DFT results

r2SCAN+U predicts that Ni(O2)F in C2221 has a bandwidth of hyperbolic dispersion of 0.53 eV and an average interband dielectric loss factor ε″ over the 800–2500 nm band of 12.
DFT (r2SCAN) gives Mg2Pd2Zn in Immm a bandwidth of hyperbolic dispersion of 0.00 eV and an average interband dielectric loss factor ε″ over the 800–2500 nm band of 20.
DFT (r2SCAN) gives La3Cu3Al in Cmcm a bandwidth of hyperbolic dispersion of 0.00 eV and an average interband dielectric loss factor ε″ over the 800–2500 nm band of 55.
DFT (r2SCAN) gives Ca3AgIn2 in Cmmm a bandwidth of hyperbolic dispersion of 0.00 eV and an average interband dielectric loss factor ε″ over the 800–2500 nm band of 20.
DFT (r2SCAN) gives V2MoRh in Cmcm a bandwidth of hyperbolic dispersion of 0.00 eV and an average interband dielectric loss factor ε″ over the 800–2500 nm band of 58.
DFT (r2SCAN) predicts that Pt8InGa2 in C2/m has a bandwidth of hyperbolic dispersion of 0.00 eV and an average interband dielectric loss factor ε″ over the 800–2500 nm band of 48.
DFT (r2SCAN) gives TbAl2Ge2 in P-3m1 a bandwidth of hyperbolic dispersion of 0.57 eV and an average interband dielectric loss factor ε″ over the 800–2500 nm band of 16.
DFT (r2SCAN) gives La2CuAg in Pmn2_1 a bandwidth of hyperbolic dispersion of 0.00 eV and an average interband dielectric loss factor ε″ over the 800–2500 nm band of 48.
DFT (r2SCAN) predicts that Y6AgSe5 in C2/m has a bandwidth of hyperbolic dispersion of 0.00 eV and an average interband dielectric loss factor ε″ over the 800–2500 nm band of 31.
DFT (r2SCAN) predicts that Mg6NiAg5 in Immm has a bandwidth of hyperbolic dispersion of 0.00 eV and an average interband dielectric loss factor ε″ over the 800–2500 nm band of 20.
DFT (r2SCAN) gives CrNiRhIr in Pmm2 a bandwidth of hyperbolic dispersion of 0.00 eV and an average interband dielectric loss factor ε″ over the 800–2500 nm band of 58.
DFT (r2SCAN) predicts that BaPd4Ge4 in I4/m has a bandwidth of hyperbolic dispersion of 0.00 eV and an average interband dielectric loss factor ε″ over the 800–2500 nm band of 35.